Computed values

formula	symmetry	functional	result
manganese gallium silicide (Mn2GaSi)	Immm, no. 71	PBEsol	density of states within about 0.4 eV of the Fermi level 0.644 states/eV per atom; spin polarisation near the Fermi level -42.92 %; highest zone-centre vibration of the computed cell 334.7 cm⁻¹; largest spin moment on one atom 2.036 μB
Y2B3C	Imm2	vdW-DF-cx	density of states within about 0.4 eV of the Fermi level 0.233 states/eV per atom